Computed values

According to r²SCAN+rVV10 shifted to the HSE06 gap, monoclinic C$_8$H$_{14}$N$_2$O$_9$ (space group P2$_1$) has a refractive index at long wavelengths of 1.60, an electronic permittivity of 2.57, a refractive index at 589 nm of 1.62, a birefringence at long wavelengths of 0.116, a birefringence at 589 nm of 0.122 and a Abbe number of 61.
According to r²SCAN+U shifted to the HSE06 gap, rhombohedral CrNpF$_6$ (space group R-3) has a refractive index at long wavelengths of 1.69, an electronic permittivity of 2.85, a refractive index at 589 nm of 1.85, a birefringence at long wavelengths of 0.075, a birefringence at 589 nm of 0.114 and an onset of direct absorption at 1 per μm of 2.53 eV.
According to r²SCAN+rVV10 shifted to the HSE06 gap, Al2Se2IBr (space group Cm) has a refractive index at long wavelengths of 2.09, an electronic permittivity of 4.38, a refractive index at 589 nm of 2.17, a birefringence at long wavelengths of 0.122, a birefringence at 589 nm of 0.135 and a Abbe number of 21.
At the r²SCAN+U shifted to the HSE06 gap level, orthorhombic ZnNiVO(PO$_4$)$_2$ (space group Pnma) shows a refractive index at long wavelengths of 1.82, an electronic permittivity of 3.32, a refractive index at 589 nm of 1.86, a birefringence at long wavelengths of 0.066, a birefringence at 589 nm of 0.079 and a Abbe number of 33.
According to r²SCAN shifted to the HSE06 gap, tetragonal Rb$_2$TlPaF$_8$ (space group I-4m2) has a refractive index at long wavelengths of 1.58, an electronic permittivity of 2.51, a refractive index at 589 nm of 1.60, a birefringence at long wavelengths of 0.010, a birefringence at 589 nm of 0.011 and a Abbe number of 39.
According to r²SCAN+rVV10 shifted to the HSE06 gap, trigonal RbNaZn$_2$Sb$_2$ (space group P-3m1) has a refractive index at long wavelengths of 3.07, an electronic permittivity of 9.41, a refractive index at 589 nm of 3.52, a birefringence at long wavelengths of 0.801, a birefringence at 589 nm of 0.846 and an onset of direct absorption at 1 per μm of 1.58 eV.
According to r²SCAN shifted to the HSE06 gap, tetragonal RbF$_2$ (space group I4/mmm) has a refractive index at long wavelengths of 1.50, an electronic permittivity of 2.24, a refractive index at 589 nm of 1.52, a birefringence at long wavelengths of 0.358, a birefringence at 589 nm of 0.413 and an onset of direct absorption at 1 per μm of 4.42 eV.
According to r²SCAN+rVV10 shifted to the HSE06 gap, monoclinic C$_{12}$H$_{11}$Br$_2$CuN$_3$ (space group P2$_1$) has a refractive index at long wavelengths of 1.85, an electronic permittivity of 3.43, a refractive index at 589 nm of 1.91, a birefringence at long wavelengths of 0.369, a birefringence at 589 nm of 0.425 and an onset of direct absorption at 1 per μm of 3.04 eV.